Simulation summary

Ag<sub>2</sub>Cu<sub>2</sub>Al (space group Imm2), -1% uniaxial deformation along [100]; DFT-r2SCAN (remark: doubtful); energy relative to the unstrained cell 0.138 meV/atom
monoclinic NbTe2 (space group C2/m), -1.5% biaxial strain in the (100) plane; PET-OMat-S (machine-learned potential); energy relative to the unstrained cell 2.551 meV/atom; mean in-plane stress, positive in tension -1.053 GPa
ordered Mg<sub>0.5</sub>Hg<sub>0.5</sub>PbAs<sub>2</sub> (space group I-4), +1% biaxial strain in (001), no Poisson relaxation; MACE-MPA-0+D3(BJ) (machine-learned potential); energy relative to the unstrained cell 1.812 meV/atom; mean in-plane stress, positive in tension 0.963 GPa
C2H12F6N6Ti (space group C2/m), +1.2% biaxial strain in the (001) plane; rVV10; energy relative to the unstrained cell 0.645 meV/atom; mean in-plane stress, positive in tension 0.897 GPa